Task: estimate the r²SCAN+U result for LuMoO4 [C2/c].
Answer: effective mass of holes at 16° to the c-axis 3.2 mₑ, effective hole mass along a direction tilted 16° from the normal to the b–c plane 22 mₑ and b-axis hole mass m$_h$,b 38 mₑ